Relaxed structures from a DFT study of an ordered monolayer of the phosphonic acid C4H11O3P (R-PO(OH)2 → RPO3H* + H*, R = butyl, H* on a surface anion) on bare monoclinic HfO2(001)

They can include metastable forms, forms that only their symmetry keeps from distorting, and reference structures, such as a clean host or a free molecule. Many lattices were held, and may come from another functional. Learned potentials proposed many of the starting structures, and made any amorphous part.

A slab (4 C, 11 H, 8 Hf, 19 O and 1 P atoms), relaxed in rev-vdW-DF2 with the first 6 atoms held:
43
Lattice="5.0895 0 0 0 5.1842 0 0 0 36" pbc="T T F"
O 4.043 3.686 1
O 1.29 1.035 1.263
Hf 2.806 4.949 1.895
Hf 0.106 2.399 2.099
O 1.55 3.67 2.667
O 3.633 1.3 2.998
O 3.935 3.964 3.575
O 0.871 1.602 3.997
Hf 2.474 2.812 4.466
Hf 4.748 0.223 4.827
O 1.242 4.178 5.293
O 3.182 1.305 5.745
O 3.602 3.851 6.161
O 0.44 0.978 6.674
Hf 2.072 4.962 7.107
Hf 4.309 2.374 7.471
O 0.84 3.571 7.942
O 2.759 1.318 8.376
O 3.187 3.95 8.798
O 0.01 1.572 9.302
Hf 1.651 2.743 9.736
Hf 3.971 0.159 10.152
O 0.494 4.179 10.632
H 1.46 0.244 10.885
O 2.159 0.977 10.866
O 3.036 3.42 11.362
O 4.486 1.327 11.92
H 0.293 3.941 12.331
P 3.781 2.578 12.461
O 4.861 3.55 13.108
H 1.815 1.641 13.326
C 2.674 2.145 13.803
H 3.83 0.386 14.317
H 2.293 3.077 14.256
C 3.337 1.226 14.838
H 1.525 0.141 15.296
H 4.135 1.773 15.372
C 2.328 0.669 15.846
H 3.479 4.066 16.333
H 1.836 1.503 16.38
C 2.984 4.906 16.85
H 3.755 0.243 17.442
H 2.249 4.485 17.553
